DFT results

formula, symmetry, case, method, remark, result
VRuFe₂, P4/mmm, -, LDA, doubtful, volume per atom 11.3 Å³/atom
Nb₃V₃Fe₂, C2/m, -, r2SCAN, -, "mass per unit volume 7.966 g/cm³; average nearest-neighbor distance 2.623 Å; a-axis length 8.529 Å; lattice parameter b 6.113 Å; length of lattice vector c 6.086 Å; ∠(a, c) of the conventional cell 134.5 deg"
GaVO₄, I4₁/amd, -, r2SCAN, -, volume per atom 11.6 Å³/atom
ordered Mg₀.₅Hg₀.₂₅Zn₀.₂₅S, P3m1, -, HSE06, -, a-axis length 4.007 Å; length of lattice vector c 13.10 Å; mass per unit volume 4.038 g/cm³; average nearest-neighbor distance 2.428 Å
Fe₄MnRuPt₄Ni₂, P4mm, -, PBEsol, -, net magnetization 1.41 μB/atom
ZnSnAsP, I212121, +3.6% uniaxial strain along [100], HSE06, -, calculated energy gap 1.02 eV
BaLi₂Ga, R3̄m, in the unit cell of BaCu₂Ga, r2SCAN, -, average DOS within approximately ±0.2 eV of the Fermi level 0.534 states/eV per atom; mean Fermi velocity ⟨vF⟩ 4.537 10⁵ m/s
Zr₂Ti₂MoC₄, Cm, "(001) biaxial strain, ε∥ = -4.5%, ε⊥ = 0", r2SCAN, -, average DOS within approximately ±0.2 eV of the Fermi level 0.399 states/eV per atom; strain-induced change in total energy 94.36 meV atom⁻¹; avg. in-plane stress (+ = tension) -29.60 GPa